Formula  Symmetry  experiment  Method  Formation energy per atom [eV per atom]
HgAsO3  P-31m  -  r²SCAN+rVV10  -1.09
rhombohedral Bi2PoTe2  R-3m, #166  -  r²SCAN+D4  -0.21
NbS2ICl  P-1  -  optB86b-vdW  -0.94
CsBiSb  C2/m  -  r²SCAN+rVV10  -0.36
cubic CaAuSn  F-43m, #216  -  r²SCAN  -0.71
hexagonal TaSb  P63/mmc, #194  -  r²SCAN+rVV10  0.06
trigonal La2CBr  P-3m1, #164  -  r²SCAN  -1.08
triclinic Ta(TeO3)2Cl  P-1, #2  -  r²SCAN+rVV10  -1.80
cubic PdTe2  Pa-3, #205  PdTe2 (P-3m1): formation enthalpy -75.75 kJ/mol, or -0.2617 eV/atom (298.15 K, solution calorimetry)  GGA-PBEsol  -0.33
rhombohedral NaCuCl2  R-3m, #166  -  r²SCAN  -1.27
orthorhombic CsYZnTe3  Cmcm, #63  -  r²SCAN  -1.32
RaBa3N  Cmcm  -  GGA-PBEsol  -0.28
triclinic CaCO3  P-1, #2  CaCO3 (R-3c): formation enthalpy -1207.6 kJ/mol (298 K)  r²SCAN  -2.43
monoclinic K3VO3S  P21/m, #11  -  r²SCAN+rVV10  -2.19
cubic LiIr2Sn  Fm-3m, #225  -  GGA-PBEsol  -0.24
rhombohedral AgBe2AlS4  R3m, #160  -  GGA-PBEsol  -0.91
Rb4AgPbBi2  Pma2  -  GGA-PBEsol  -0.27
CuSi4P3  R3m  -  r²SCAN  -0.13
Ni3ZnGaSn  P-6m2  -  r²SCAN  -0.26
Cd2B5O9I·H2O  P1  -  GGA-PBEsol  -1.93
orthorhombic LiSbSe2  Fdd2, #43  -  HSE  -0.69
cubic Ti3AlO  Pm-3m, #221  -  r²SCAN  -1.30
monoclinic K3NaAu2As2  P21/m, #11  -  r²SCAN+rVV10  -0.58
tetragonal RbMgPS4  I-4, #82  -  r²SCAN+rVV10  -1.00
monoclinic BrCl3  P21, #4  -  HSE06+D3  0.02
monoclinic Bi2AlReO8  Pm, #6  -  r²SCAN  -1.87
monoclinic Cd3In2Te6  Cm, #8  -  r²SCAN+rVV10  -0.47
monoclinic Mg3NiZnSn3  Cm, #8  -  r²SCAN  -0.14
orthorhombic Li3(NH2)2Br  Immm, #71  -  HSE06+D3  -0.77
tetragonal ThMn2SiAs4  I-42m, #121  -  r²SCAN  -0.59
Zr5CuPb3  P63/mcm  -  r²SCAN  -0.39
triclinic Ga2BO3(BO3)  P1, #1  -  r²SCAN  -2.26